Computed values

crystal, space group, system, functional, remark, result
bare 4H-polytype SiC(11-20), -, "Zn atom (in C2H5Zn; bonded to C, and to 2 C and 2 Si of the surface) of reacted ZnEt2 (split into C2H5Zn (on C and Si) and C2H5 (on Si)), areal coverage of 0.93 per square nanometer", PBEsol ΔSCF on r2SCAN+rVV10 geometries, not checked against measurements; other products may be lower, core-level Zn 2p3/2 binding-energy shift relative to Zn bonded to 2 C in gaseous ZnEt2 -0.79 eV
rutile TiO2, P42/mnm, "Ga on Ti's site next to a vacancy of O, charge 0, spin 1/2, about C1 symmetry, nucleus: Ga with 5 O at 1.83 to 1.95 Å, part of the defect, 7.3 Å from the atom with the most spin", r2SCAN on HSE06 geometries, the defect's images may have set the spin's place; the isotropic part lacks core polarization; in a test radical the isotropic part was over 25% off the all-electron value, gallium-69 contact hyperfine constant 1.45 MHz; ⁶⁹Ga anisotropic hyperfine parameter b (A∥ = a + 2b) -0.06 MHz
GaP, -, "Al_{i}, charge state +1, free-carrier scattering neglected, defect concentration 1 × 10²⁰ cm⁻³", PBEsol (partly with r2SCAN force constants) + T-matrix and Boltzmann transport, the same calculation in r2SCAN missed its lab check on dopants that give free carriers; the defect's scattering is probably a little low; may not be converged in the phonon mesh, κ_lat at 300 K with boundary scattering (L = 20 nm) 5.47 W/m-K; κ_lat at 300 K with boundary scattering (L = 100 nm) 10.2 W/m-K; κ_lat at 300 K with boundary scattering (L = 1000 nm) 18.3 W/m-K
amorphous In-Ga-O with In:Ga = 2:1, -, "In atom (bonded to 7 O at 2.07 to 2.47 Å), sample 8, generated by quenching, no defect introduced", r2SCAN with semicore states, "such values missed their lab check, which had only other elements; a learned potential made the glass; the sign means little, as η is near 1", C_Q(¹¹⁵In) -260 MHz
"TS1 (MoO2(OH)-OMoO2OH + H3PO4, Mo–O cleavage, MoO3 cluster model, aq.)", -, "no further explicit waters, etchant at 1 mol/L, a path on which the metal first binds the new group; at this point: Mo-O forms", B3LYP-D4/C-PCM, -, "distance between the central Mo and the leaving O 1.879 angstrom; imaginary frequency magnitude 82 cm⁻¹; Mo-O distance (forming bond) 2.942 angstrom; ∠(forming bond, bond to LG) 78 deg"
initial complex of WO(CH3)F3 with Al(CH3)3 on the gas-phase ligand-exchange pathway to WO(CH3)2F2 + Al(CH3)2F, -, multiplicity: singlet, r2SCAN-D4//ωB97X-D3(BJ), not checked against measurements, 298 K enthalpy referenced to the isolated reactants -43.2 kJ/mol
rhombohedral LaAlO3, R-3c, "Sn_{Al}, most stable geometry for each charge state", hybrid DFT (HSE06), "rough, as the host's stress is far from linear; not checked against measurements", "change in defect formation energy at -1.5% volumetric strain under hydrostatic deformation, charge state -1, Fermi level at the VBM 451 meV; change in defect formation energy at +1.5% volumetric strain under hydrostatic deformation, charge state -1, Fermi level at the VBM -447 meV"
MoCp2Cl2 adsorbed on Mo(110) precovered with 11.4 O per nm², -, 1.75 nm² of surface per periodic cell, RPBE//rev-vdW-DF2, the same calculation in rev-vdW-DF2 missed its lab check on clean surfaces; the layer has a lower arrangement that the search missed, energy of adsorption (negative = exothermic) -0.92 eV